Experimentally, SrTiO3 (perovskite) has a band gap of 3.2 eV (indirect, approximate). Calculations on SrTiO3 (R3m) with GW (G0W0@LDA) yield a computed VBM–CBM gap of 3.53 eV.